Calculated properties

With G0W0@ωB97X-D3(BJ)//ωB97X-D3(BJ), we obtain for gaseous Mo(C2Me2)(CO)5 (name: (2-butyne)pentacarbonylmolybdenum) (remark: not checked against measurements) a vertical ionization energy from occupied level 7 (counted from the HOMO, degenerate levels as one) of 15.0 eV, a vertical ionization energy from occupied level 8 (counted from the HOMO, degenerate levels as one) of 15.0 eV, a vertical ionization energy from occupied level 9 (counted from the HOMO, degenerate levels as one) of 15.3 eV, a vertical ionization energy from occupied level 10 (counted from the HOMO, degenerate levels as one) of 15.4 eV, a vertical ionization energy from occupied level 11 (counted from the HOMO, degenerate levels as one) of 15.7 eV and a vertical ionization energy from occupied level 12 (counted from the HOMO, degenerate levels as one) of 15.9 eV.
With G0W0@ωB97X-D3(BJ)//ωB97X-D3(BJ), we obtain for gaseous Mo(CO)5(PH3) (name: pentacarbonyl(phosphine)molybdenum) (remark: not checked against measurements) a vertical ionization energy from occupied level 7 (counted from the HOMO, degenerate levels as one) of 15.3 eV, a vertical ionization energy from occupied level 8 (counted from the HOMO, degenerate levels as one) of 15.7 eV, a vertical ionization energy from occupied level 9 (counted from the HOMO, degenerate levels as one) of 16.0 eV, a vertical ionization energy from occupied level 10 (counted from the HOMO, degenerate levels as one) of 18.5 eV, a vertical ionization energy from occupied level 11 (counted from the HOMO, degenerate levels as one) of 18.9 eV and a vertical ionization energy from occupied level 12 (counted from the HOMO, degenerate levels as one) of 21.8 eV.
Calculations on gaseous Rh(EtCp)(CO)2 (name: dicarbonyl(ethylcyclopentadienyl)rhodium) with G0W0@ωB97X-D3(BJ)//ωB97X-D3(BJ) (remark: not checked against measurements) yield a vertical ionization energy from occupied level 7 (counted from the HOMO, degenerate levels as one) of 12.5 eV, a vertical ionization energy from occupied level 8 (counted from the HOMO, degenerate levels as one) of 12.8 eV, a vertical ionization energy from occupied level 9 (counted from the HOMO, degenerate levels as one) of 13.4 eV, a vertical ionization energy from occupied level 10 (counted from the HOMO, degenerate levels as one) of 13.8 eV, a vertical ionization energy from occupied level 11 (counted from the HOMO, degenerate levels as one) of 14.3 eV and a vertical ionization energy from occupied level 12 (counted from the HOMO, degenerate levels as one) of 14.8 eV.
With G0W0@ωB97X-D3(BJ)//ωB97X-D3(BJ), we obtain for gaseous SiI(NMe2) (name: (dimethylamido)iodosilicon) a vertical ionization energy from occupied level 7 (counted from the HOMO, degenerate levels as one) of 14.5 eV, a vertical ionization energy from occupied level 8 (counted from the HOMO, degenerate levels as one) of 14.5 eV, a vertical ionization energy from occupied level 9 (counted from the HOMO, degenerate levels as one) of 15.9 eV, a vertical ionization energy from occupied level 10 (counted from the HOMO, degenerate levels as one) of 16.2 eV and a vertical ionization energy from occupied level 11 (counted from the HOMO, degenerate levels as one) of 17.3 eV.
Calculations on gaseous Ni(CO)3(thf) (name: tricarbonyl(tetrahydrofuran)nickel) with G0W0@ωB97X-D3(BJ)//ωB97X-D3(BJ) (remark: not checked against measurements) yield a vertical ionization energy from occupied level 7 (counted from the HOMO, degenerate levels as one) of 13.2 eV, a vertical ionization energy from occupied level 8 (counted from the HOMO, degenerate levels as one) of 14.3 eV, a vertical ionization energy from occupied level 9 (counted from the HOMO, degenerate levels as one) of 14.4 eV, a vertical ionization energy from occupied level 10 (counted from the HOMO, degenerate levels as one) of 14.7 eV, a vertical ionization energy from occupied level 11 (counted from the HOMO, degenerate levels as one) of 15.1 eV and a vertical ionization energy from occupied level 12 (counted from the HOMO, degenerate levels as one) of 15.5 eV.
Calculations on gaseous Al(SiH3)Cl (name: chloro(silyl)aluminium) with G0W0@ωB97X-D3(BJ)//ωB97X-D3(BJ) (remark: not checked against measurements) yield a vertical ionization energy from occupied level 7 (counted from the HOMO, degenerate levels as one) of 14.4 eV, a vertical ionization energy from occupied level 8 (counted from the HOMO, degenerate levels as one) of 18.0 eV and a vertical ionization energy from occupied level 9 (counted from the HOMO, degenerate levels as one) of 24.7 eV.
With G0W0@ωB97X-D3(BJ)//ωB97X-D3(BJ), we obtain for gaseous GeCl3(OSiH3) (name: trichloro(siloxy)germane) a vertical ionization energy from occupied level 7 (counted from the HOMO, degenerate levels as one) of 15.5 eV, a vertical ionization energy from occupied level 8 (counted from the HOMO, degenerate levels as one) of 17.8 eV and a vertical ionization energy from occupied level 9 (counted from the HOMO, degenerate levels as one) of 19.6 eV.
Calculations on gaseous IrHCl2 (name: dichlorohydridoiridium) with G0W0@ωB97X-D3(BJ)//ωB97X-D3(BJ) (remark: not checked against measurements) yield a vertical ionization energy from occupied level 7 (counted from the HOMO, degenerate levels as one) of 12.0 eV, a vertical ionization energy from occupied level 8 (counted from the HOMO, degenerate levels as one) of 12.7 eV, a vertical ionization energy from occupied level 9 (counted from the HOMO, degenerate levels as one) of 12.8 eV, a vertical ionization energy from occupied level 10 (counted from the HOMO, degenerate levels as one) of 13.1 eV, a vertical ionization energy from occupied level 11 (counted from the HOMO, degenerate levels as one) of 14.0 eV and a vertical ionization energy from occupied level 12 (counted from the HOMO, degenerate levels as one) of 14.4 eV.
Calculations on gaseous IrCp(CO)(py) (name: carbonyl(cyclopentadienyl)(pyridine)iridium) with G0W0@ωB97X-D3(BJ)//ωB97X-D3(BJ) (remark: not checked against measurements) yield a vertical ionization energy from occupied level 7 (counted from the HOMO, degenerate levels as one) of 10.2 eV, a vertical ionization energy from occupied level 8 (counted from the HOMO, degenerate levels as one) of 11.3 eV, a vertical ionization energy from occupied level 9 (counted from the HOMO, degenerate levels as one) of 12.2 eV, a vertical ionization energy from occupied level 10 (counted from the HOMO, degenerate levels as one) of 12.9 eV, a vertical ionization energy from occupied level 11 (counted from the HOMO, degenerate levels as one) of 13.6 eV and a vertical ionization energy from occupied level 12 (counted from the HOMO, degenerate levels as one) of 13.8 eV.
Calculations on gaseous GeCl3(OiPr) (name: trichloro(isopropoxy)germane) with G0W0@ωB97X-D3(BJ)//ωB97X-D3(BJ) yield a vertical ionization energy from occupied level 7 (counted from the HOMO, degenerate levels as one) of 13.5 eV, a vertical ionization energy from occupied level 8 (counted from the HOMO, degenerate levels as one) of 14.1 eV, a vertical ionization energy from occupied level 9 (counted from the HOMO, degenerate levels as one) of 14.2 eV, a vertical ionization energy from occupied level 10 (counted from the HOMO, degenerate levels as one) of 14.5 eV, a vertical ionization energy from occupied level 11 (counted from the HOMO, degenerate levels as one) of 15.5 eV and a vertical ionization energy from occupied level 12 (counted from the HOMO, degenerate levels as one) of 15.9 eV.
With G0W0@ωB97X-D3(BJ)//ωB97X-D3(BJ), we obtain for gaseous Si2H5(NiPr2) (name: (diisopropylamino)disilane) a vertical ionization energy from occupied level 7 (counted from the HOMO, degenerate levels as one) of 12.3 eV, a vertical ionization energy from occupied level 8 (counted from the HOMO, degenerate levels as one) of 12.6 eV, a vertical ionization energy from occupied level 9 (counted from the HOMO, degenerate levels as one) of 12.9 eV, a vertical ionization energy from occupied level 10 (counted from the HOMO, degenerate levels as one) of 13.3 eV, a vertical ionization energy from occupied level 11 (counted from the HOMO, degenerate levels as one) of 13.7 eV and a vertical ionization energy from occupied level 12 (counted from the HOMO, degenerate levels as one) of 14.3 eV.
Calculations on gaseous Se(vinyl)Cl (name: chloro(vinyl)selenium) with G0W0@ωB97X-D3(BJ)//ωB97X-D3(BJ) yield a vertical ionization energy from occupied level 7 (counted from the HOMO, degenerate levels as one) of 15.3 eV, a vertical ionization energy from occupied level 8 (counted from the HOMO, degenerate levels as one) of 16.3 eV and a vertical ionization energy from occupied level 9 (counted from the HOMO, degenerate levels as one) of 19.0 eV.
With G0W0@ωB97X-D3(BJ)//ωB97X-D3(BJ), we obtain for gaseous Zn(NH2) (name: amidozinc) (remark: not checked against measurements) a vertical ionization energy from occupied level 7 (counted from the HOMO, degenerate levels as one) of 17.1 eV, a vertical ionization energy from occupied level 8 (counted from the HOMO, degenerate levels as one) of 17.2 eV and a vertical ionization energy from occupied level 9 (counted from the HOMO, degenerate levels as one) of 25.5 eV.
Calculations on gaseous Zr(NHMe)(OMe)3 (name: trimethoxo(methylamido)zirconium) with G0W0@ωB97X-D3(BJ)//ωB97X-D3(BJ) (remark: not checked against measurements) yield a vertical ionization energy from occupied level 7 (counted from the HOMO, degenerate levels as one) of 13.8 eV, a vertical ionization energy from occupied level 8 (counted from the HOMO, degenerate levels as one) of 14.5 eV, a vertical ionization energy from occupied level 9 (counted from the HOMO, degenerate levels as one) of 14.9 eV, a vertical ionization energy from occupied level 10 (counted from the HOMO, degenerate levels as one) of 15.1 eV, a vertical ionization energy from occupied level 11 (counted from the HOMO, degenerate levels as one) of 15.2 eV and a vertical ionization energy from occupied level 12 (counted from the HOMO, degenerate levels as one) of 15.2 eV.
With G0W0@ωB97X-D3(BJ)//ωB97X-D3(BJ), we obtain for gaseous HfCl2(OtBu) (name: (tert-butoxo)dichlorohafnium) (remark: not checked against measurements) a vertical ionization energy from occupied level 7 (counted from the HOMO, degenerate levels as one) of 13.2 eV, a vertical ionization energy from occupied level 8 (counted from the HOMO, degenerate levels as one) of 13.6 eV, a vertical ionization energy from occupied level 9 (counted from the HOMO, degenerate levels as one) of 13.9 eV, a vertical ionization energy from occupied level 10 (counted from the HOMO, degenerate levels as one) of 14.5 eV, a vertical ionization energy from occupied level 11 (counted from the HOMO, degenerate levels as one) of 15.9 eV and a vertical ionization energy from occupied level 12 (counted from the HOMO, degenerate levels as one) of 16.5 eV.
Calculations on gaseous AlF2 (name: aluminium difluoride) with G0W0@ωB97X-D3(BJ)//ωB97X-D3(BJ) (remark: not checked against measurements) yield a vertical ionization energy from occupied level 7 (counted from the HOMO, degenerate levels as one) of 36.3 eV.
With G0W0@ωB97X-D3(BJ)//ωB97X-D3(BJ), we obtain for gaseous AcOH (name: acetic acid) a vertical ionization energy from occupied level 7 (counted from the HOMO, degenerate levels as one) of 16.8 eV and a vertical ionization energy from occupied level 8 (counted from the HOMO, degenerate levels as one) of 17.2 eV.
With G0W0@ωB97X-D3(BJ)//ωB97X-D3(BJ), we obtain for gaseous WS3 (name: tungsten trisulfide) (remark: not checked against measurements) a vertical ionization energy from occupied level 7 (counted from the HOMO, degenerate levels as one) of 20.8 eV and a vertical ionization energy from occupied level 8 (counted from the HOMO, degenerate levels as one) of 21.2 eV.
With G0W0@ωB97X-D3(BJ)//ωB97X-D3(BJ), we obtain for gaseous CH2FCF2 (name: 1,1,2-trifluoroethyl radical) (remark: not checked against measurements) a vertical ionization energy from occupied level 7 (counted from the HOMO, degenerate levels as one) of 17.3 eV, a vertical ionization energy from occupied level 8 (counted from the HOMO, degenerate levels as one) of 17.7 eV, a vertical ionization energy from occupied level 9 (counted from the HOMO, degenerate levels as one) of 17.8 eV, a vertical ionization energy from occupied level 10 (counted from the HOMO, degenerate levels as one) of 18.3 eV, a vertical ionization energy from occupied level 11 (counted from the HOMO, degenerate levels as one) of 19.1 eV and a vertical ionization energy from occupied level 12 (counted from the HOMO, degenerate levels as one) of 19.3 eV.
Calculations on gaseous GaO (name: gallium monoxide) with G0W0@ωB97X-D3(BJ)//ωB97X-D3(BJ) (remark: not checked against measurements) yield a vertical ionization energy from occupied level 7 (counted from the HOMO, degenerate levels as one) of 26.2 eV, a vertical ionization energy from occupied level 8 (counted from the HOMO, degenerate levels as one) of 27.3 eV, a vertical ionization energy from occupied level 9 (counted from the HOMO, degenerate levels as one) of 28.0 eV and a vertical ionization energy from occupied level 10 (counted from the HOMO, degenerate levels as one) of 29.1 eV.
Calculations on gaseous HfCl4(NH3) (name: amminetetrachlorohafnium) with G0W0@ωB97X-D3(BJ)//ωB97X-D3(BJ) (remark: not checked against measurements) yield a vertical ionization energy from occupied level 7 (counted from the HOMO, degenerate levels as one) of 13.0 eV, a vertical ionization energy from occupied level 8 (counted from the HOMO, degenerate levels as one) of 13.5 eV, a vertical ionization energy from occupied level 9 (counted from the HOMO, degenerate levels as one) of 14.8 eV, a vertical ionization energy from occupied level 10 (counted from the HOMO, degenerate levels as one) of 18.7 eV, a vertical ionization energy from occupied level 11 (counted from the HOMO, degenerate levels as one) of 24.3 eV and a vertical ionization energy from occupied level 12 (counted from the HOMO, degenerate levels as one) of 24.7 eV.
With G0W0@ωB97X-D3(BJ)//ωB97X-D3(BJ), we obtain for gaseous tBuCl (name: tert-butyl chloride) a vertical ionization energy from occupied level 7 (counted from the HOMO, degenerate levels as one) of 16.1 eV and a vertical ionization energy from occupied level 8 (counted from the HOMO, degenerate levels as one) of 18.5 eV.
Calculations on gaseous SiH2(OiPr) (name: dihydrido(isopropoxo)silicon) with G0W0@ωB97X-D3(BJ)//ωB97X-D3(BJ) (remark: not checked against measurements) yield a vertical ionization energy from occupied level 7 (counted from the HOMO, degenerate levels as one) of 13.6 eV, a vertical ionization energy from occupied level 8 (counted from the HOMO, degenerate levels as one) of 13.8 eV, a vertical ionization energy from occupied level 9 (counted from the HOMO, degenerate levels as one) of 14.0 eV, a vertical ionization energy from occupied level 10 (counted from the HOMO, degenerate levels as one) of 14.1 eV, a vertical ionization energy from occupied level 11 (counted from the HOMO, degenerate levels as one) of 15.3 eV and a vertical ionization energy from occupied level 12 (counted from the HOMO, degenerate levels as one) of 15.4 eV.
Calculations on gaseous Cu(acac)(PH3) (name: (acetylacetonato)(phosphine)copper) with G0W0@ωB97X-D3(BJ)//ωB97X-D3(BJ) (remark: not checked against measurements) yield a vertical ionization energy from occupied level 7 (counted from the HOMO, degenerate levels as one) of 10.4 eV, a vertical ionization energy from occupied level 8 (counted from the HOMO, degenerate levels as one) of 11.8 eV, a vertical ionization energy from occupied level 9 (counted from the HOMO, degenerate levels as one) of 12.5 eV, a vertical ionization energy from occupied level 10 (counted from the HOMO, degenerate levels as one) of 12.6 eV, a vertical ionization energy from occupied level 11 (counted from the HOMO, degenerate levels as one) of 13.3 eV and a vertical ionization energy from occupied level 12 (counted from the HOMO, degenerate levels as one) of 13.9 eV.